compound; system; theory; remark; result
aminated monoclinic HfO2(001), with 3.8 bridging NH2 and 3.8 bridging OH per nm²; reaction N-H* + HfCl4 → N-HfCl3* + HCl, 1.06 nm² cell, gas at 10 Pa; transition-state theory on ωB97M-V//r²SCAN+rVV10; "r2SCAN+rVV10 missed its lab check on sticking probabilities; the slab has a lower form; with estimated vibrations"; common logarithm of the forward reaction rate coefficient (per second, from the adsorbed state) at 250 °C -0.9
amorphous SiO₂ with 4.1 OH/nm²; "bis(ethylcyclopentadienyl)ruthenium adsorbed on a full inhibitor layer of (dimethylamino)dimethyl(3,3,3-trifluoropropyl)silane (bound by SiMe2(C2H4CF3)(NMe2) + H* → SiC5H10F3* + C2H7N; 2.1 per nm²), 1.45 nm² periodic slab, gas held at 10 Pa"; transition-state theory on ωB97M-V//r²SCAN+rVV10; "not checked against measurements; one patch of a glass that a learned potential made; the slab has a lower form; with estimated vibrations"; log10 of the equilibrium fractional coverage of the molecular (non-dissociated) precursor state at 250 °C, ignoring its reactions -6.2
TiN (100), bare; "reaction Ru(cymene)(chd) → Ru(cymene)* + chd* (Ru(cymene)(chd) = (1,3-cyclohexadiene)(p-cymene)ruthenium) at a full inhibitor layer of butanethiol (bound by BuSH → C4H9S* + ½ H2; 5.6 per nm²), A = 1.78 nm² per cell"; rev-vdW-DF2//r²SCAN+rVV10; "not checked against measurements; a structure isn't fully relaxed; a surface atom is drawn up, over an unknown barrier; its electronic state is in doubt; the inhibitors move aside, over an unknown barrier; the reference layer relaxed to a lower form; the top may be a constrained point on the way into the layer"; ΔE‡ relative to the separated reactants 8.58 eV
bare W(110); "tricarbonyl(trimethylenemethane)ruthenium adsorbed on a full inhibitor layer of butanethiol (bound by BuSH → C4H9S* + ½ H2; 6.1 per nm²), less one molecule per cell,, 1.48 nm² cell, gas at 10 Pa"; transition-state theory on r²SCAN+rVV10; "not checked against measurements; the reference layer relaxed to a lower form; with estimated vibrations"; log10 of the equilibrium fractional coverage of the molecular (non-dissociated) precursor state at 250 °C, ignoring its reactions -8.8
clean (0001) surface of ruthenium; "reaction Ru(tmm)(CO)3 → Ru(tmm)(CO)2* + CO* (Ru(tmm)(CO)3 = tricarbonyl(trimethylenemethane)ruthenium) at a full inhibitor layer of FC6H4NH2 (bound by FC6H4NH2 → C6H5NF* + ½ H2; 2.5 per nm²), A = 1.57 nm² per cell"; optB88-vdW//r²SCAN+rVV10; "not checked against measurements; from a constrained structure, not a true saddle; the inhibitors move aside, over an unknown barrier; the top may be a constrained point on the way into the layer"; "ΔE‡ relative to the separated reactants 0.75 eV; shift of the transition-state energy by the inhibitor, inhibited less uninhibited surface, each at its best site 3.90 eV"
clean (111) surface of copper; Mo(C6H6)2 adsorbed, A = 0.88 nm² per cell; optB88-vdW//r²SCAN+rVV10; "not checked against measurements; a structure isn't fully relaxed"; ΔE_ads for the molecularly adsorbed state (negative = stable) -1.07 eV
Co native oxide surface model: wurtzite CoO(0001), 5.7 OH/nm², all bridging; "reaction Ru(EtCp)2 → C14H17Ru* + H* (by C-H scission, and then H2O leaves to the gas; Ru(EtCp)2 = bis(ethylcyclopentadienyl)ruthenium) at a full inhibitor layer of (dimethylamino)trimethylsilane (bound by SiMe3(NMe2) + H* → SiC3H9* + C2H7N; 2.8 per nm²), A = 1.40 nm² per cell"; optB88-vdW//r²SCAN+rVV10; "not checked against measurements; this method nearly closes the oxide's gap"; "energy change of reaction from isolated reactants to adsorbed products 1.10 eV; reaction energy to the fully separated products, referenced to the separated reactants 1.93 eV"
amorphous Si3N4 with 4.3 NH2 and 4.3 NH per nm², carrying the product of CoCp(CO)2 → Co(C5H5)(CO)* + CO; H2 adsorbed, 1.16 nm² periodic slab, gas held at 10 Pa; transition-state theory on optB88-vdW//r²SCAN+rVV10; "not checked against measurements; one patch of a glass that a learned potential made; the precursor's own reaction is doubtful; the slab has a lower form"; log10 of the equilibrium fractional coverage of the molecular (non-dissociated) precursor state at 250 °C, ignoring its reactions -7.9